Calculated properties

- MnHfSb2 (space group P-3m1): PBEsol+SOC N(E) within ~0.4 eV of E$_F$ 0.567 states/eV per atom, maximum atom-resolved spin moment 3.620 μB, maximum magnitude of the site-projected orbital moment 0.030 μB